First-principles data

Task: estimate the RPBE result for ordered Hf₀.₅Ti₀.₅O₂ (space group I4̄m2) (+2.4% biaxial strain in the (001) plane, other dimensions held).
Answer: calculated minimum vertical band gap 2.520 eV

Q: What does MS2 give for ordered Hf₀.₅Zr₀.₂₅Ti₀.₂₅O₂ (space group Pm) (-1.2% uniaxial strain along [001])?
A: The calculated minimum vertical band gap is 3.471 eV.